compound & system & theory & work function [eV] \\
\hline
ZrN & (10-10)-cut slab, ~8 Å thick, outermost N replaced by P & DFT (PBE) & 4.84 \\